{"formula": "PbCoRh2", "sg": "I4/mmm", "xc": "PET-OMat-S (machine-learned potential)", "formation energy [eV/atom]": 0.16}
{"formula": "Cu2HgPbSeTe3", "sg": "Cm", "xc": "rSCAN", "remark": "doubtful: it includes the strain energy of another functional's geometry", "formation energy [eV/atom]": -0.18}